Computed values

crystal & space group & system & method & remark & result \\
\hline
a-In-Zn-O (cation ratio In:Zn = 1:2) & - & O atom (bonded to 2 In and 1 Zn; 3.60 Å from the defect) at interstitial H (charge -1; as a hydroxyl; nearest metals Zn at 2.5 Å, In at 2.8 Å, Zn at 2.9 Å, Zn at 3.1 Å and In at 3.1 Å) & HSE06 on r2SCAN geometries & such values missed their lab check; a learned potential made the glass; it may ionize in a larger cell; metals trap two of the electrons, and in HSE06 such forms are almost never as stable as charge +1 & quadrupole coupling C_Q of ¹⁷O 5.07 MHz \\
interstitial O near the interface of Al2SiO5 on GaN(0001) & - & 5.4 Å into the GaN from interface 2, the N face, (000-1), of GaN against Al2SiO5, bonded to 4 Ga at charge +2, bonded to 3 Ga at charge -2 & HSE06 & one site in one model; shallow levels aren't counted; includes a wider rearrangement of the stack; the defect moves or rebonds away from this site & stable charge with the Fermi level at the VBM of GaN 2 e; stable charge with the Fermi level at the CBM of GaN -2 e \\
bare p(2×2) buckled-dimer (100) surface of silicon modified by adding 13.5 hydrogen atoms per square nanometer & - & recoil ejection of H from the surface, single trajectory, topmost H bonded to 1 surface Si atom and given 4.337 eV of kinetic energy along the outward normal, 1.18 nm² supercell, T = 0 K & r2SCAN molecular dynamics & - & rise of the H (at 1.93 fs) 0.54 Å; rise of the H (at 4.19 fs) 1.06 Å; rise of the H (at 7.17 fs) 1.55 Å; rise of the H (at 11.07 fs) 2.01 Å; rise of the H (at 17.61 fs) 2.55 Å \\
α-cristobalite SiO$_{2}$(101) with a single-silanol density of 4.9 nm⁻² & - & band of the Mo-O stretch of OH bonded to Mo (mixed with the motion of the slab's own bonds; one mode per cell) at the reacting site after the step O-MoCl3(OH)* + H2O → O-MoCl2(OH)2* + HCl (earlier: MoCl5 binds at O-H and loses Cl as HCl, then H2O replaces the grafted group's Cl with OH, releasing HCl), computational cell 1.6 nm² in area & PBEsol & the product may have lower forms & mean length of the stretching bonds 1.875 Å \\
C-type Y$_{2}$O$_{3}$ & - & interstitial Au diffusion, path: the lowest for long-range travel, charge -1 & r²SCAN & a rival form or path lies close; not checked against measurements & migration barrier at a hydrostatic volume change of -1.5% 1.549 eV; migration barrier at a hydrostatic volume change of +1.5% 1.625 eV; migration barrier at -2% biaxial strain in the (001) plane in the most favourable orientation 1.283 eV; migration barrier at +2% biaxial strain in the (001) plane in the most favourable orientation 1.524 eV; migration barrier at -1% strain under uniaxial stress along [110] in the most favourable orientation 1.576 eV; migration barrier at +1% strain under uniaxial stress along [110] in the most favourable orientation 1.590 eV \\
H-terminated 3C-SiC(001)-(2×1) & - & reaction SiH2Cl2(g) + H* → SiH2Cl* + HCl(g) (exchange with a surface group; the two bonds swap partners) at a surface Si atom, slab model with a 1.52 nm² lateral cell & r2SCAN+rVV10 & not checked against measurements & activation barrier (from the adsorbed state) 2.61 eV; transition-state energy (relative to the separated reactants) 2.30 eV; reverse barrier (from the adsorbed products) 1.52 eV; overall barrier (largest rise from any state to a later one, desorption included) 2.61 eV \\
isolated-molecule (gas-phase) reaction Nb(N(CH$_{3}$)$_{2}$)5 + N$_{2}$H$_{4}$ → Nb(N(CH$_{3}$)$_{2}$)4(NH$_{2}$NH) + HN(CH$_{3}$)$_{2}$ & - & - & PBE0-D3(BJ)//ωB97X-D3(BJ) & the same calculation in ωB97M-V missed its lab check on transition metals' reaction enthalpies & reaction enthalpy at 298 K -20.5 kJ/mol \\
Ru-Al compound RuAl & Pm$\bar{3}$m & Ti-N pair (Ti on Al's site and interstitial N), CsCl structure type, 108-site supercell model, r = 1.88 Å, 4 common host neighbors, N next to 1 Al and 4 Ru & PBEsol on rescaled r2SCAN geometries & not checked against measurements & binding energy (positive if they attract) 0.447 eV \\